Simulation summary

Na2BeSiO4 in P21/c, start: r²SCAN | GW (G0W0@r2SCAN) | computed energy band gap 8.37 eV